First-principles data

Crystal; Symmetry; Case; Method; Lowest optical phonon at the zone centre (negative if imaginary) [cm⁻¹]
L11 NiCu; -; under 3 GPa pressure; MACE-MPA-0 (machine-learned potential); 123.9
K2NaAlAs2; Ibam; -; PBE; 73.94